rhombohedral Hf2NbCr2C5 [R3m, No. 160], neutral vacancy on the Hf sublattice (V_Hf) (site 2 of 2), 40-atom supercell, elemental reference states
functional: SevenNet-0 (machine-learned potential)
formation energy: 6.6 eV

orthorhombic Sc3Te4 [Cmmm, No. 65], neutral vacancy on the Te sublattice (V_Te) (4-fold site), scandium-rich, 28 atoms/cell
functional: GGA-PBEsol
formation energy: 1.3 eV

monoclinic Pb7S5SeTe [Cm, No. 8], neutral Se antisite on the S site (Se_S) (site 3 of 5), 42-atom supercell, elemental reference states
functional: r²SCAN
formation energy: 0.0 eV

tetragonal Zr4FeGa [P4/mcc, No. 124], neutral C interstitial (C_i), 24-atom supercell, elemental reference states
functional: rMS-RPBEl
remark: doubtful: it includes the strain energy of another functional's geometry
formation energy: -0.1 eV

orthorhombic BaUO4 (barium uranate) [Pbcm, No. 57], neutral F interstitial (F_i), 24-atom supercell, elemental reference states
functional: SevenNet-l3i5+D3(BJ) (machine-learned potential)
formation energy: -1.3 eV

hexagonal W2TiMoTe8 [P-6m2, No. 187], neutral vacancy on the Te sublattice (V_Te) (site 4 of 4), 36-atom supercell, elemental reference states
functional: r2SCAN+rVV10+SOC
remark: doubtful: it includes the strain energy of another functional's geometry
formation energy: 0.5 eV

rhombohedral Sc2Co3Al [R-3m, No. 166], neutral Co antisite on the Al site (Co_Al), 24-atom supercell, elemental reference states
functional: PET-OMat-S (machine-learned potential)
formation energy: 0.6 eV

Pt5SSe9 [P3m1], neutral Se vacancy (site 9 of 9), 60-atom cell, from the pure elements
functional: r2SCAN+D3(BJ)
formation energy: 2.1 eV